At the r2SCAN level, Co2 Ge1 Pt2 Si1 (Pm, no. 6) shows a density of states within about 0.4 eV of the Fermi level of 0.411 states/eV per atom, a spin polarisation near the Fermi level of -20.73 % and a largest spin moment on one atom of 1.598 μB.
At the PBEsol level, LiMg7 (P-6m2) shows a volume of 22.0 Å³ per atom.
At the PBEsol level, the indium gallium nitride In3GaN4 (Pm, no. 6) ((010) in-plane biaxial strain of +1%) shows a longest distance from N to its first shell of neighbours of 2.196 Å and a strain normal to the (010) plane of -0.814 %.
According to MS2, the lanthanum yttrium oxide LaYO3 (P3m1, no. 156) has a calculated band gap of 4.28 eV.
According to LDA, Fe1 Ge1 Si1 (Fmmm, no. 69) (+3% equibiaxial strain in (001), other strain components zero) has a density of states within about 0.4 eV of the Fermi level of 0.469 states/eV per atom and a largest spin moment on one atom of 1.373 μB.
At the PBEsol level, HfNbTi2O8 (Pmmm) (-1.2% biaxial strain in the (001) plane) shows a volume of 11.0 Å³ per atom.
According to SCAN, Ge1 Ir4 Si3 (R3, no. 146) (remark: doubtful: it includes the strain energy of another functional's geometry) has a formation energy of -0.49 eV per atom.
At the r2SCAN level, double perovskite Bi2CrFeO6 shows a largest spin moment on one atom of 4.080 μB.